First-principles data

ordered Zn₀.₂Hg₀.₈Se₀.₄Te₀.₆ in Cm, monoclinic by optB88-vdW (remark: doubtful: it includes the strain energy of another functional's geometry) -> mixing enthalpy with respect to Imm2 Zn₅Se₂Te₃ and Imm2 Hg₅Se₂Te₃ -2.104 meV per atom